Simulation summary

We ran LAK on r2SCAN geometries on W-doped InGaZnO4 (R3m, 4% of In sites, 4.9×10²⁰ cm⁻³) (crystal with Ga and Zn in separate layers, periodic array of neutral dopants, at the undoped r2SCAN lattice, site symmetry 3m, no spin-orbit coupling) (remark: the same calculation in HSE06 missed its lab check; dopant states pin the Fermi level, so the carrier count is an estimate) and found that its rise of the absorption edge (undoped host with as many electrons in rigid bands) is 0.593 eV, its optical effective mass (undoped host with as many electrons in rigid bands) is 0.330 m_e and its unscreened plasma energy (undoped host with as many electrons in rigid bands) is 1.14 eV.